DFT-PBE predicts that Ti2C (Fd-3m) (remark: doubtful: it includes the strain energy of another functional's geometry) has a ΔHf of -0.71 eV per atom.
DFT-PBEsol gives CsVBr3 (P63/mmc) (spins ferromagnetic) a ΔHf of -1.38 eV per atom.